Task: estimate the EAM (force field) result for Fe2Pt2PdNi(010) surface (Cm) (d_slab = 5.7 Å).
Answer: surface energy 2.29 J/m²

Q: What does LDA give for HfAuCuZn(110) surface (F-43m) (d_slab = 4.5 Å) (remark: doubtful: it includes the strain energy of another functional's geometry)?
A: The surface energy is 2.04 J/m².

Task: estimate the GGA-PBEsol result for a neutral Mo vacancy (site 5 of 5) in NbWMo14 (P4/mmm) (32-atom cell).
Answer: density of states within about 0.4 eV of the Fermi level 0.596 states/eV per atom

Q: What does HSE06 give for a neutral Pd vacancy in RhPdCuIn (F-43m) (32-atom cell)?
A: The density of states within about 0.4 eV of the Fermi level is 0.207 states/eV per atom.

Task: estimate the PET-OMat-S+D3(BJ) (machine-learned potential) result for Ge substituting for As in K2Ca2PAs (P4mm) (1 in 4).
Answer: substitution energy 2.20 eV

Q: What does HISS give for In3AlO6(11-20) surface (P-6m2) (d_slab = 5.1 Å)?
A: The computed band gap is 3.33 eV.

Task: estimate the r²SCAN result for a neutral Sn monovacancy in Ti2TaSn (P4_2/mmc) (supercell size: 32 atoms).
Answer: mean outward shift of the defect site's first shell of neighbours -0.024 Å and largest shift of a host atom 0.083 Å

Q: What does r²SCAN+SOC give for the (100) surface of BaPt3As (Cmcm) (12.7 Å film)?
A: The density of states within about 0.2 eV of the Fermi level is 0.337 states/eV per atom.

Q: What does HSE06 give for RbLiH2Br4 (I222)?
A: The electron effective mass is 0.40 electron masses.

Q: What does GGA-PBEsol give for Mg2LaAu4Zn(11-20) surface (R-3m) (d_slab = 11.3 Å) (remark: doubtful)?
A: The density of states within about 0.2 eV of the Fermi level is 0.573 states/eV per atom.

Task: estimate the r²SCAN result for Pd3AuCu (C2/c).
Answer: lattice constant a 4.806 Å, lattice constant b 13.76 Å, lattice constant c 4.811 Å, density 12.94 g/cm³, mean distance to the nearest neighbour 2.727 Å and β of the conventional cell 110.6 °

Q: What does r²SCAN give for PuSbTe(100) surface (P4/nmm) (d_slab = 10.7 Å) (remark: doubtful: it includes the strain energy of another functional's geometry)?
A: The surface energy is 0.82 J/m².

Q: What does SOGGA give for a sheet of ZrSn3Se8 (P2/m) (number of layers: 1) (remark: doubtful: the gap is so narrow that the bands may be crossed or inverted)?
A: The computed smallest direct gap is 0.650 eV.

Task: estimate the r²SCAN result for the (110) surface of TiNi2Sn (Fm-3m) (8.5 Å film).
Answer: work function 4.44 eV

Q: What does TASK give for ZrPbO4 (I4_1md)?
A: The electron effective mass is 0.33 electron masses.

Task: estimate the HSE06 result for a (11-20) film of LaScSe2 (approximately 12 Å thick, indexed in the unit cell of the ordered structure).
Answer: computed band gap 0.00 eV

Task: estimate the BEEF-vdW result for a neutral C interstitial in LaPdIn4Ga2 (P4/mmm) (supercell size: 32 atoms, reference: pure elements) (remark: doubtful: it includes the strain energy of another functional's geometry).
Answer: formation energy 2.82 eV

Task: estimate the rVV10 result for Ir2IBr5 (P1) (remark: doubtful).
Answer: hole mass (harmonic mean over directions) 2.102 m_e

Task: estimate the HSE06 result for BaLaAgS3(010) surface (P2_1/m) (d_slab = 8.5 Å).
Answer: ionization energy 5.17 eV

Task: estimate the PET-OMat-S+D3(BJ) (machine-learned potential) result for a sheet of W4SnS10 (Cm) (number of layers: 1).
Answer: formation energy -0.63 eV per atom

Task: estimate the GGA-PBEsol result for Al5P2As2Sb (Cm).
Answer: bulk modulus 73 GPa

Task: estimate the PBEsol+SOC result for an Al substitutional on Fe (site 6 of 6) in Fe11Co (P-6m2) (9.09% Al-doped).
Answer: density of states within about 0.4 eV of the Fermi level 1.322 states/eV per atom, net spin moment of the cell 26.52 μB, largest spin moment on one atom 2.605 μB and largest orbital moment on one atom, in size 0.093 μB

Q: What does rMS-RPBEl give for a sheet of ScHfTe4 (P2/m) (number of layers: 1)?
A: The work function is 5.48 eV.

Q: What does r²SCAN+rVV10 give for In substituting for Pb in CsKCdPb (Ama2) (1 in 8)?
A: The net spin moment of the cell is 1 μB and the largest spin moment on one atom is 0.138 μB.

Q: What does optB86b-vdW give for a neutral Sb-on-As antisite (site 2 of 2) in InAl4As2Sb3 (Cm) (30-atom cell, from the pure elements) (remark: doubtful: it includes the strain energy of another functional's geometry)?
A: The formation energy is 0.67 eV.

Task: estimate the HSE12 result for AgCd2GaS4(100) surface (I-42m) (d_slab = 11.5 Å).
Answer: electron affinity 4.65 eV

Q: What does HSE06 give for the (100) surface of Ag5Sn (C2/m) (9.5 Å film) (remark: doubtful)?
A: The density of states within about 0.2 eV of the Fermi level is 0.304 states/eV per atom.

Task: estimate the r²SCAN+D3(BJ) result for a neutral H interstitial in RbVOBr4 (C2) (supercell size: 28 atoms, reference: pure elements).
Answer: formation energy -0.41 eV

Q: What does r²SCAN give for a Zn substitutional on Pd in TiPdAu6 (C2/m) (1 out of 4)?
A: The substitution energy is -0.14 eV.

Task: estimate the HSE06 result for La2FeSnO6 (R-3) (remark: not the ground state).
Answer: computed band gap 2.96 eV

Task: estimate the HSE06 result for Hf2NiCu3Ga2(11-20) surface (P3m1) (d_slab = 4.1 Å).
Answer: computed band gap 0.00 eV

Q: What does HSE06 give for a neutral O monovacancy (site 1 of 4) in Sr3Al2Hf3O12 (R3) (supercell size: 40 atoms)?
A: The computed gap between filled and empty levels is 2.727 eV.